PBEsol on HSE06 geometries predicts that N_Si in beta-Si3N4 (charge state -2, total spin 1/2, approximate point group C1) has a total spin-up minus spin-down population of the N atoms of 0.91 electrons and a total spin-up minus spin-down population of the Si atoms of 0.09 electrons.